| formula | symmetry | case | functional | remark | magnetic moment per atom [μB per atom] |
|---|---|---|---|---|---|
| Ir-Co-Ni compound IrCo4Ni2 | R3m | (11-20) surface plane, 6.3 Å thick | r2SCAN | - | 1.4 |
| barium hafnium ruthenium oxide (Ba4HfRu3O12) | R-3m | - | N12 | - | 0.2 |
| barium strontium iron oxide (BaSr2Fe2O6) | I4/mmm | (101) surface plane, 3.8 Å thick | HSE06 | not the ground state | 0.9 |
| Co-Pt compound Co2Pt | - | thin film exposing the (110) face, ≈7-Å-thick layer, film plane {100} in the underlying cubic frame | r2SCAN | - | 1.5 |
| Cr-Ir compound CrIr3 | Pmmn | (100) surface plane, 8.5 Å thick | r2SCAN | - | 0.4 |
| Sc-Co-In compound Sc5Co2In4 | Pbam | (100) surface plane, 3.7 Å thick | r²SCAN+rVV10 | - | 0.2 |
| cobalt gold nitride (Co3AuN) | Pm-3m | - | OFR2 | - | 0.9 |
| iron silicide (Fe3Si4) | C2/m | (010) surface plane, 7.2 Å thick | HISS | - | 1.1 |
| Mn-Fe-Co-Al compound Mn2FeCoAl2 | P4mm | - | PBEsol+SOC | - | 0.6 |
| Zr2VSe6 | C2/m | - | rVV10 | - | 0.1 |
| Rh4Ni3Ge | I4/mmm | - | BEEF-vdW | doubtful | 0.2 |
| Eu-Pd compound Eu5Pd2 | C2/c | - | r2SCAN | - | 5.2 |